DFT results

crystal & space group & system & functional & remark & ballistic conductance (Fermi level shifted by +0.2 eV) [G₀] \\
\hline
RhAl & Pm-3m & unsupported Ø 1.52 nm nanowire with [110] axial orientation, made, 58 atoms per repeat, as Al29Rh29, 300 K, current along the wire & DFT (r2SCAN) & not checked against measurements; magnetic here, unlike the bulk, perhaps spuriously; its moments gain little, and may vanish with more k-points & 8.65 \\